* iridium [Fm-3m, No. 225], freestanding (100) thin film (t = 4.04 nm), 21 monolayers: PBEsol on rescaled r²SCAN geometries (remark: this method missed its lab check on elements' work functions) Φ 5.68 eV
* a-InGaZnO (In:Ga:Zn = 1:1:4), O atom (neighbours Ga at 1.79 Å (which has 4 O), Zn at 1.93 Å (4 O), Zn at 1.94 Å (4 O); 3.59 Å from the defect) at an O vacancy (charge +2; the missing O was bonded to 1 In, 1 Ga and 2 Zn; nearest metals Ga at 2.0 Å, Zn at 2.1 Å, Zn at 2.6 Å, In at 2.7 Å and Zn at 3.2 Å): r²SCAN with half a core hole (remark: such values missed their lab check; a learned potential made the glass; includes a lasting rearrangement of the glass) shift in the O K-edge absorption threshold with respect to the same atom without the defect -0.99 eV, O K-edge absorption centroid shift relative to the same atom without the defect 0.21 eV
* gas-phase reaction Si(CH3)2(N(CH3)2)2 + SiH(NH2)3 → SiH(CH3)2(N(CH3)2) + Si(NH2)3(N(CH3)2), second reactant: a molecular model of a hydride on nitride; surface modeled: silicon nitride: r²SCAN-D4//ωB97X-D3(BJ) (remark: not checked against measurements) activation enthalpy at 298 K relative to the separated reactants on the singlet surface 85.9 kJ/mol
* the reaction CH3NC(CH3)N* → CH3C(N)NCH2* + H* on Cu(111): harmonic transition-state theory on rev-vdW-DF2 (remark: this method missed its lab check on barriers) log10 of the forward rate constant in s⁻¹ at 200 °C 0.9, log10 of the forward rate constant in s⁻¹ at 300 °C 2.9, log10 of the forward rate constant in s⁻¹ at 400 °C 4.3, log10(k_rev/s⁻¹) at 300 °C, per site at unit coverages 8.8
* cyclic C(CHCH3)CCHCHCH adsorbed on the Ru(10-15) surface: optB88-vdW//rev-vdW-DF2 (remark: the same calculation in rev-vdW-DF2 missed its lab check) E_form using CH4 gas and H2 gas as references 5.23 eV
* reduced-density amorphous InGaZnO4 (ρ = 5.24 g cm⁻³), O atom (bonded to 1 In, 1 Ga and 1 Zn; 3.32 Å from the defect) at an O vacancy (charge 0; the missing O was bonded to 3 In and 1 Zn; nearest metals In at 1.5 Å, In at 2.0 Å, Zn at 2.8 Å, In at 2.8 Å and In at 3.3 Å): r2SCAN meta-GGA (remark: not checked against measurements; a learned potential made the glass; with the core hole its sign may differ) initial-state ΔBE(O 1s) vs. the O mean in the defect-free film -0.36 eV, O 1s BE shift (initial state only, same atom, defective minus pristine) -0.01 eV
* elementary step CCHCHCCCHO* + * → CCHCHCCCO* + H* on Mo(111): harmonic transition-state theory on r²SCAN+rVV10//rev-vdW-DF2 (remark: the same calculation in rev-vdW-DF2 missed its lab check on barriers) log10 of the forward rate constant in s⁻¹ at 200 °C 8.0, log10 of the forward rate constant in s⁻¹ at 300 °C 8.9, log10 of the forward rate constant in s⁻¹ at 400 °C 9.6, log10(k_rev/s⁻¹) at 300 °C, per site at unit coverages 4.5
* TiI4/α-quartz SiO2(0001), geminal silanol density 9.7 nm⁻², coverage 0.70 × 10¹⁴ cm⁻², molecular state: r²SCAN+rVV10 substrate deformation energy E_def,sub 0.21 eV, E(adsorbate in adsorbed geometry) − E(relaxed free adsorbate) 0.43 eV, interaction term of the adsorption energy, with adsorbate and surface in their deformed geometries -1.29 eV, non-local van der Waals contribution to the adsorption energy -0.53 eV, change in vibrational zero-point energy (ZPE) due to adsorption 0.01 eV, highest harmonic vibrational frequency of the adsorbate 319 cm-1
* C₃-back-bonded Si dangling bond near the polar-face interfaces of nitrided SiO2 with 4H-SiC, 0.7 Å into the 4H-SiC from interface 1, the Si face, (0001), of 4H-SiC against nitrided SiO2, total charge 0, reaction: Si• + H2 → Si-H + H: r²SCAN+rVV10 (remark: one path at one site in one model; the end was held apart, and is no minimum; the same calculation in HSE06 missed its lab check) ΔE = E_final − E_initial 0.59 eV
* V_As near the interface of Al2O3 with cation-terminated In0.5Ga0.5As(001), interface 2: lower cation-terminated In0.5Ga0.5As(001) against Al2O3, depth in In0.5Ga0.5As: 1.9 Å, nearest neighbors of site: 2 Ga + 2 In: HSE06 hybrid DFT (remark: one site in one model; shallow levels aren't counted; includes a wider rearrangement of the stack; the defect moves or rebonds away from this site) energetically favoured charge state with E_F at the top of the In0.5Ga0.5As valence band 3 e, q(E_F = E_CBM), In0.5Ga0.5As 1 e
* hexagonal 2H-WS2 (P63/mmc) with W sites 4.17% occupied by Nb (7.7×10²⁰ dopants/cm³), non-SOC calculation, bulk layered phase, ordered array of charge-neutral dopants, undoped lattice constants from r2SCAN+rVV10: r²SCAN on r²SCAN+rVV10 geometries (remark: not checked against measurements) E_V − E_F 0.400 eV, E_C − E_F 1.504 eV
* Hf7P4 [C2/m]: rev-vdW-DF2 (remark: not checked against measurements) formation energy (from solid Hf and black phosphorus) -1.09 eV/atom
* 4H-silicon carbide, fluorine–aluminum defect pair (F_{i}–Al_{Si}), 4H polytype, charge state 0, point group Cs: HSE06 at r²SCAN's lattice fluorine–carbon bond distance in the defect center 1.431 Å, aluminum–fluorine bond distance in the defect center 1.729 Å
* (3-aminopropyl)triethoxysilane adsorbed on TiN(111), with a full layer of O in the places of the next N, and H on one O in three, coverage 0.62 per nm², intact: r²SCAN+rVV10 (remark: an idealized termination; at best metastable, as a reacted form is lower in r2SCAN+rVV10) smallest H-acceptor separation among surface-donated O-H···N hydrogen bonds 1.42 Å, largest change in Si-O bond length on adsorption 0.021 Å, largest change in C-O bond length on adsorption 0.019 Å, largest change in Si-C bond length on adsorption -0.012 Å
* non-crystalline SiOₓ of composition x = 1.75 (Si40O70 cell), reaction Si-Si + HF → Si-F + H-Si of one molecule with one Si-Si bond, at one 2.29 Å bond picked for a low transition state, with the attacked Si bonded to 3 O and 1 Si, and the leaving Si to 3 O and 1 Si at angles of 100°, 109° and 120° to the bond, in the product: r²SCAN+rVV10 (remark: the glass is a bond-switching model) d(Si_attacked–Si_leaving) 3.59 Å, internuclear distance r between the attacked silicon and the fluorine of the attacking molecule 1.59 Å, F–H distance (F from the molecule, H the transferred atom) 4.06 Å, distance d(Si–H) between the leaving and transferred atoms 1.44 Å
* the aqueous equilibrium [Ru(OH)3(H2O)3]⁺ ⇌ [Ru(OH)4(H2O)2] + H⁺: PBE0-D3(BJ)/SMD//B3LYP-D4 with no outer waters and a literature proton hydration energy (remark: the same calculation in ωB97M-V/SMD missed its lab check; the method's mean absolute error on like measurements is 4.1 log units) −log K_a at 25 °C 2.7
* adsorbate-free amorphous HfO2, reaction Hf(CH3COO)3* + CH3COOH(g) → Hf(CH3COO)4* + H* (on O) at a top Hf atom (originally bonded to 5 O), in-plane supercell area: 1.19 nm2: HSE06-D3(BJ)//r²SCAN+rVV10 (remark: not checked against measurements; a state may be metastable; crowded by its periodic images; one patch of a glass that a learned potential made) reaction energy for uptake of the ligand -1.20 eV
* SiO2 on Si(001) (model 2), O atom (bonded to 2 Si at 1.67 to 1.68 Å with an angle of 142°; 2.9 Å from the defect's centre; 2.0 Å into the Si from the interface) at a regular Si-Si bond with added 2 H (charge 0; 1.3 Å into the Si from the interface) in a stack: PBEsol ΔSCF on HSE06 geometries (remark: atoms' shifts narrowly missed their lab check; one small model of the interface; atoms move off their sites; the named bond stays whole, and another breaks) defect-induced shift in the O 1s binding energy of the same atom -0.02 eV, O 1s ΔBE, initial-state part (with defect minus without, same atom) -0.11 eV, O 1s ΔBE, final-state part (with defect minus without, same atom) 0.09 eV
* gas-phase reaction Co(EtCp)2 → Co + [CH3][CH2][C]1[CH][CH][CH][CH]1[CH]1[CH][CH][CH][C]1[CH2][CH3]: r²SCAN-D4//PBE0-D3(BJ) (remark: the same calculation in ωB97M-V missed its lab check on main-group barriers; the saddle lies below the separated products; a ground state's spin is unsure; a bond opens before this saddle, over an unknown barrier; the products need a change of spin) single-step activation enthalpy at 298 K 266.8 kJ/mol
* rutile titania [P4_2/mnm, No. 136], vacant oxygen site (Va_{O}), charge 0, spin 1, about C1 symmetry, nucleus: O with 3 Ti at 1.75 to 2.03 Å, 5.78 Å from the atom with the most spin: HSE06 hybrid DFT principal component of A(¹⁷O) with the smallest absolute value 0.68 MHz, oxygen-17 hyperfine interaction tensor eigenvalue with the middle absolute value 3.67 MHz, ¹⁷O principal hyperfine coupling constant (largest in magnitude) 4.91 MHz, core-polarization contribution to the ¹⁷O isotropic hyperfine coupling constant -0.69 MHz
* a free-standing (110) film of 8 cation layers cut from polar orthorhombic (Pca21) Hf0.5Zr0.5O2, polar axis c, Hf and Zr in alternate planes, with 3 H2O taken up on each face per 37 Å² cell: r²SCAN+rVV10 (remark: not checked against measurements) interlayer spacing between cation layers 1 and 2 (numbered from the surface, averaged over both faces) 1.616 Å, interlayer spacing between cation layers 2 and 3 (numbered from the surface, averaged over both faces) 2.029 Å, interlayer spacing between cation layers 3 and 4 (numbered from the surface, averaged over both faces) 1.603 Å, interlayer spacing between cation layers 4 and 5 (numbered from the surface, averaged over both faces) 2.041 Å
* α-Al2O3 [R-3c], Gd on Al's site, neutral, 1e20 defects/cm³: HSE06 (partly with r²SCAN force constants) + T-matrix and Boltzmann transport (remark: the same calculation in r2SCAN missed its lab check) mode-averaged phonon-defect scattering rate at ν = 2 THz 5.9 ns⁻¹, mode-averaged phonon-defect scattering rate at ν = 3 THz 310 ns⁻¹, mode-averaged phonon-defect scattering rate at ν = 4 THz 390 ns⁻¹, mode-averaged phonon-defect scattering rate at ν = 6 THz 130 ns⁻¹, mode-averaged phonon-defect scattering rate at ν = 8 THz 150 ns⁻¹, mode-averaged phonon-defect scattering rate at ν = 12 THz 180 ns⁻¹
* amorphous In-Ga-Zn oxide (In:Ga:Zn = 2:1:2), O atom (bonded to 1 In, 1 Ga and 1 Zn at 1.85 to 2.19 Å), defect-free, quenched sample 3: LAK on r²SCAN geometries (remark: such values missed their lab check; a learned potential made the glass) ¹⁷O QCC (C_Q) 3.95 MHz
* hydrogenated amorphous silicon nitride (SiN:H) with 20% H (modelled as Si44N62H26), reaction Si-N + H2 → Si-H + H-N of one molecule with one Si-N bond, at one 1.88 Å bond picked for a low transition state, with the attacked Si bonded to 4 N, and the leaving N to 3 Si at angles of 119° and 129° to the bond: PBE0-D3(BJ) on r²SCAN+rVV10 geometries (remark: the glass is a bond-switching model) calculated zone-centre energy gap of the cell prior to the molecule's arrival 5.76 eV, calculated band gap E_g of the simulation cell (Γ point, pre-reactive complex) 5.75 eV, calculated Γ-point band gap of the cell at the transition state 5.43 eV, calculated E_g(Γ) of the product cell 5.86 eV